Sr2TeBr2 (space group R-3m), 2D sheet, 1L
functional: SevenNet-l3i5+D3(BJ) (machine-learned potential)
formation energy: -2.06 eV per atom

Sn3SbBi3 (space group P-1)
functional: LDA
density of states within about 0.4 eV of the Fermi level: 0.536 states/eV per atom